Calculated properties

interstitial H at the B20 CoSi(001)/Ti-terminated TiN(111) interface, site of lowest segregation energy, one solute atom per 1.15 nm², near-coincidence match of 6:15 surface cells, in-plane rotation 0°, misfit accommodated by straining TiN 1.5% and -2.4% | r2SCAN (remark: an idealized interface, with no sites tried inside the TiN; the host has moments that may be an artifact; the interface was relaxed in a higher electronic state) | shortest H-Co distance from the solute 1.68 Å | shortest H-Ti distance from the solute 1.91 Å | QTAIM charge of the H solute -0.56 e | V_Voronoi of the H solute 8.7 Å^3